Simulation summary

Crystal; Space group; Case; Theory; Remark; Result; experiment
IrCuAl2; Cmme; -; r²SCAN+rVV10; -; density of states within about 0.4 eV of the Fermi level 0.081 states/eV per atom; -
monoclinic Ag9Ge2O8I; #12; -; MS-B86bl; -; density of states within about 0.4 eV of the Fermi level 0.265 states/eV per atom; -
rhombohedral Nb3Ru4Ga; #166; palladium-on-ruthenium substitution (Pd_Ru) (next to 3 Ga, 5 Nb and 6 Ru), Pd doping level: 25%; BLYP; -; density of states within about 0.4 eV of the Fermi level 0.886 states/eV per atom; -
cubic Zr6PdIn; #200; neutral zirconium antisite on the indium site (Zr_In), calculated in a cell of 32 atoms; r²SCAN+SOC; -; density of states within about 0.4 eV of the Fermi level 1.109 states/eV per atom; -
tetragonal Ti2CrAg; #123; iron-on-chromium substitution (Fe_Cr), Fe doping level: 25%; DFT-LDA; -; density of states within about 0.4 eV of the Fermi level 0.949 states/eV per atom; -
NaCl-type GaTe; -; boron-on-tellurium substitution (B_Te), B doping level: 6.25%; GGA-PBEsol; -; density of states within about 0.4 eV of the Fermi level 0.353 states/eV per atom; -
Ba2ZrRhO6; Fm-3m; -; AM05; -; "density of states within about 0.4 eV of the Fermi level 0.462 states/eV per atom; spin polarisation near the Fermi level -23.02 %; largest spin moment on one atom 0.495 μB"; -
tetragonal AgGa2Se4; #111; -; optB88-vdW; -; density of states within about 0.4 eV of the Fermi level 0.426 states/eV per atom; -
D03 Fe3Ga; -; -; GGA-PBEsol; -; "density of states within about 0.4 eV of the Fermi level 0.992 states/eV per atom; spin polarisation near the Fermi level -24.35 %; largest spin moment on one atom 2.409 μB"; ordered moment 2.18 μB (for Fe, 298 K, site D)
trigonal HfTaSnS6; #156; selenium-on-sulfur substitution (Se_S) (site 3 of 6), substitution level 1/24; HSE06+D3(BJ); -; density of states within about 0.4 eV of the Fermi level 0.183 states/eV per atom; -
hexagonal Fe6BSiGe; #174; -; HSE; -; "density of states within about 0.4 eV of the Fermi level 0.267 states/eV per atom; spin polarisation near the Fermi level -41.35 %; largest spin moment on one atom 2.679 μB"; -
hexagonal TiMnGaC; #187; neutral titanium monovacancy (V_Ti), calculated in a cell of 32 atoms; HSE; -; "density of states within about 0.4 eV of the Fermi level 0.327 states/eV per atom; spin polarisation near the Fermi level 31.21 %; net spin moment of the cell 20 μB; largest spin moment on one atom 3.042 μB"; -
Fe3Co7; P-6m2; -; HSE; -; "density of states within about 0.4 eV of the Fermi level 0.425 states/eV per atom; spin polarisation near the Fermi level -47.08 %; largest spin moment on one atom 3.234 μB"; -
orthorhombic ordered Hf1.5Zr0.5Co; #26; nickel-on-cobalt substitution (Ni_Co) (next to 5 Hf and 2 Zr), substitution level 1/8; GGA-PBEsol; -; density of states within about 0.4 eV of the Fermi level 0.756 states/eV per atom; -
Ga3N2As; P3m1; neutral N vacancy (site 3 of 4), 36-atom cell; r²SCAN; -; density of states within about 0.4 eV of the Fermi level 0.137 states/eV per atom; -
D024 TiPt3; #194; -; DFT-LDA; -; density of states within about 0.4 eV of the Fermi level 0.568 states/eV per atom; -
cubic V3Ir; #225; neutral vanadium monovacancy (v_V) (next to 8 V), calculated in a cell of 32 atoms; r²SCAN+SOC; -; density of states within about 0.4 eV of the Fermi level 0.711 states/eV per atom; -
tetragonal HfTe; #129; molybdenum-on-hafnium substitution (Mo_Hf), substitution level 1/16; r²SCAN+D3(BJ); -; density of states within about 0.4 eV of the Fermi level 0.503 states/eV per atom; -
rhombohedral MoB2; -; magnesium-on-molybdenum substitution (Mg_Mo), substitution level 1/8; OFR2; -; density of states within about 0.4 eV of the Fermi level 0.234 states/eV per atom; -
hexagonal Au5Al; #189; neutral aluminum monovacancy (V_Al), calculated in a cell of 36 atoms; BEEF-vdW; -; density of states within about 0.4 eV of the Fermi level 0.303 states/eV per atom; -
tetragonal BaCoGa6; #123; ruthenium-on-cobalt substitution (Ru_Co), substitution level 1/4; SOGGA; -; density of states within about 0.4 eV of the Fermi level 0.508 states/eV per atom; -
hexagonal BaCaNi4Ge2; #187; manganese-on-nickel substitution (Mn_Ni) (6-fold site), substitution level 1/16; r²SCAN; -; "density of states within about 0.4 eV of the Fermi level 0.587 states/eV per atom; spin polarisation near the Fermi level -2.34 %; net spin moment of the cell 4.902 μB; largest spin moment on one atom 3.785 μB"; -
trigonal Co5Ag3; #156; zinc-on-cobalt substitution (Zn_Co) (site 5 of 5), Zn doping level: 20%; HSE; doubtful: the cells may be in different spin or electronic states, so their differences needn't come from the stated change; "density of states within about 0.4 eV of the Fermi level 0.264 states/eV per atom; spin polarisation near the Fermi level -12.40 %; net spin moment of the cell 8.509 μB; largest spin moment on one atom 2.309 μB"; -
tetragonal Zr2TaRh; #123; neutral rhodium antisite on the zirconium site (Rh_Zr), calculated in a cell of 32 atoms; GGA-PBEsol; -; density of states within about 0.4 eV of the Fermi level 0.854 states/eV per atom; -